Simulation summary

Calculations on ordered PbS0.25Se0.75 (P4/mmm) with HSE yield a theoretical density of 7.934 g/cc, an average nearest-neighbor distance ⟨dNN⟩ of 3.035 Å, a lattice constant a of 4.327 Å, a c-axis length of 12.27 Å and an average distance from the Pb site to its 6 nearest neighbors of 3.062 Å.
Calculations on SrTiN2 (R-3m) with GGA-PBEsol yield a theoretical density of 5.452 g/cc, an average nearest-neighbor distance ⟨dNN⟩ of 2.235 Å, a lattice constant a of 3.168 Å, a c-axis length of 17.19 Å and an average distance from the Ti site to its 6 nearest neighbors of 2.132 Å.
Calculations on rocksalt lead(II) sulfide (+0.5% [110] uniaxial strain) with HSE yield a theoretical density of 7.460 g/cc, an average nearest-neighbor distance ⟨dNN⟩ of 2.983 Å, a shortest S nearest-neighbour distance of 2.983 Å, a longest S bond length in the first coordination shell of 2.988 Å and a mean transverse normal strain of -0.151 %. Measurements on unstrained PbS (Fm-3m) find a density of 7.61 g/cm³ (298 K).
Calculations on In2PAs (Pmc21) with r²SCAN yield a theoretical density of 5.143 g/cc, an average nearest-neighbor distance ⟨dNN⟩ of 2.579 Å, a lattice constant a of 4.240 Å, a cell length b of 7.340 Å, a c-axis length of 6.961 Å and an average distance from the In site to its 4 nearest neighbors of 2.601 Å.
With r²SCAN, we obtain for AuInS2 (Pmn2_1) a theoretical density of 6.159 g/cc, an average nearest-neighbor distance ⟨dNN⟩ of 2.421 Å, a lattice constant a of 4.067 Å, a cell length b of 8.693 Å, a c-axis length of 5.733 Å and an average distance from the Au site to its 4 nearest neighbors of 2.679 Å.
With r²SCAN, we obtain for CoPdPt2Ni4Ge2Si2 (I4mm) a theoretical density of 10.83 g/cc, an average nearest-neighbor distance ⟨dNN⟩ of 2.320 Å, a lattice constant a of 4.991 Å, a c-axis length of 12.21 Å, a mean interatomic distance between palladium and its 13 nearest neighbouring atoms of 2.803 Å and a mean interatomic distance between cobalt and its 13 nearest neighbouring atoms of 2.793 Å.
Calculations on Hf3CO2 (I4/mmm) with r²SCAN (remark: doubtful: two programs disagree under PBEsol) yield a theoretical density of 13.29 g/cc, a c-axis length of 13.85 Å and an average distance from the O site to its 6 nearest neighbors of 2.330 Å.
With r²SCAN, we obtain for TaNb3P2N2 (Cm) a theoretical density of 8.479 g/cc, an average nearest-neighbor distance ⟨dNN⟩ of 2.324 Å, a lattice constant a of 11.42 Å, a cell length b of 3.063 Å, a c-axis length of 6.362 Å and an interaxial angle β in the conventional cell of 104.7 degrees.
Calculations on InB4N3P2 (Cm) with GGA-PBEsol yield a theoretical density of 4.392 g/cc, an average nearest-neighbor distance ⟨dNN⟩ of 1.719 Å, a lattice constant a of 10.93 Å, a cell length b of 2.692 Å, a c-axis length of 8.387 Å and an interaxial angle β in the conventional cell of 126.6 degrees.
With r²SCAN, we obtain for ordered Ga0.2Al0.8Sb (I-4) a theoretical density of 4.450 g/cc, an average nearest-neighbor distance ⟨dNN⟩ of 2.667 Å, a lattice constant a of 9.754 Å, a c-axis length of 6.169 Å and an average distance from the Sb site to its 4 nearest neighbors of 2.671 Å.
Calculations on Ti2Mo (P4/mmm) with r²SCAN yield a theoretical density of 6.514 g/cc, an average nearest-neighbor distance ⟨dNN⟩ of 2.711 Å, a lattice constant a of 3.197 Å, a c-axis length of 9.564 Å and an average distance from the Ti site to the atoms in its nearest-neighbour shell of 2.945 Å.
With GGA-PBEsol, we obtain for NaIF6 (R-3) a theoretical density of 3.124 g/cc.
With r²SCAN, we obtain for ordered Cd0.2Zn0.8Te (R3m) a theoretical density of 5.629 g/cc, an average nearest-neighbor distance ⟨dNN⟩ of 2.664 Å, a lattice constant a of 4.374 Å, a c-axis length of 54.05 Å and an average distance from the Te site to its 4 nearest neighbors of 2.688 Å.
Calculations on Sn2PtSe5S (Cm) with r2SCAN+rVV10 yield a theoretical density of 6.421 g/cc, an average nearest-neighbor distance ⟨dNN⟩ of 2.507 Å, a lattice constant a of 6.484 Å, a cell length b of 11.25 Å, a c-axis length of 6.093 Å and an interaxial angle β in the conventional cell of 91.37 degrees.
With r²SCAN, we obtain for IrRhZnGa (F-43m) ((110) in-plane biaxial strain of +3%) a theoretical density of 12.81 g/cc, an average nearest-neighbor distance ⟨dNN⟩ of 2.576 Å, a shortest Ga nearest-neighbour distance of 2.572 Å, a longest Ga bond length in the first coordination shell of 2.683 Å and a lattice strain perpendicular to the (110) planes of -2.484 %.
With r²SCAN, we obtain for WTiC2 (Amm2) a theoretical density of 10.06 g/cc, an average nearest-neighbor distance ⟨dNN⟩ of 2.163 Å, a lattice constant a of 2.950 Å, a cell length b of 5.565 Å, a c-axis length of 10.29 Å and an average distance from the Ti site to its 6 nearest neighbors of 2.219 Å.
Calculations on CO2 (R-3m) with HSE06+D3 yield a theoretical density of 1.578 g/cc, an average nearest-neighbor distance ⟨dNN⟩ of 1.163 Å, a shortest C nearest-neighbour distance of 1.163 Å and a longest C bond length in the first coordination shell of 1.163 Å. Experimentally, CO2 (solid, Pa-3) has a density of 1530 kg/m³ (194 K).
With GGA-PBEsol, we obtain for Ba10LaEu (I4/mmm) a theoretical density of 4.300 g/cc, an average nearest-neighbor distance ⟨dNN⟩ of 4.071 Å, a lattice constant a of 6.620 Å, a c-axis length of 29.33 Å and an average distance from the Eu site to its 8 nearest neighbors of 3.951 Å.
With r²SCAN, we obtain for Ga4P3Bi (R3m) a theoretical density of 5.275 g/cc, an average nearest-neighbor distance ⟨dNN⟩ of 2.399 Å, a lattice constant a of 3.998 Å, a c-axis length of 39.63 Å and an average distance from the Bi site to its 4 nearest neighbors of 2.636 Å.
With r²SCAN, we obtain for Li2ThGeSe4 (P2/m) a theoretical density of 5.554 g/cc, an average nearest-neighbor distance ⟨dNN⟩ of 2.836 Å, a lattice constant a of 6.823 Å, a cell length b of 4.156 Å, a c-axis length of 7.098 Å and an interaxial angle β in the conventional cell of 109.5 degrees.
Calculations on PbCdSn2S4 (C2/m) with r²SCAN yield a theoretical density of 5.801 g/cc, an average nearest-neighbor distance ⟨dNN⟩ of 2.684 Å, a lattice constant a of 13.50 Å, a cell length b of 4.109 Å, a c-axis length of 7.198 Å and an interaxial angle β in the conventional cell of 100.7 degrees.
With r²SCAN, we obtain for cubic barium fluoride (Fm-3m) ((110) in-plane biaxial strain of -0.8%) a theoretical density of 4.961 g/cc, an average nearest-neighbor distance ⟨dNN⟩ of 2.664 Å, a shortest Ba nearest-neighbour distance of 2.664 Å, a longest Ba bond length in the first coordination shell of 2.679 Å and a lattice strain perpendicular to the (110) planes of 0.741 %. In the lab, unstrained BaF2 (Fm-3m) shows a density of 4.83 g/cm³ (293 K).
Calculations on La2H2Te2SeS (Pm) with GGA-PBEsol yield a theoretical density of 5.241 g/cc, an average nearest-neighbor distance ⟨dNN⟩ of 2.236 Å, a lattice constant a of 6.082 Å, a cell length b of 4.538 Å, a c-axis length of 7.417 Å and an interaxial angle β in the conventional cell of 90.45 degrees.
With r2SCAN+D3(BJ), we obtain for CdThBr6 (C2/m) a theoretical density of 5.069 g/cc, an average nearest-neighbor distance ⟨dNN⟩ of 2.778 Å, a lattice constant a of 6.934 Å, a cell length b of 11.87 Å, a c-axis length of 6.935 Å and an interaxial angle β in the conventional cell of 108.9 degrees.